First-principles data

protolytic elimination of CH4 from Si(CH3)2(NH2)2 + NH3 to form Si(CH3)(NH2)3 in the gas phase; ωB97M-V//ωB97X-D3(BJ) (remark: this method missed its lab check on activation energies); enthalpy barrier at 298 K with respect to the free reactants on the singlet potential energy surface 172.6 kJ mol⁻¹